SrSnO2 (space group P4mm, no. 99) by LDA -> lowest optical phonon at the zone centre (negative if imaginary) 141.9 cm⁻¹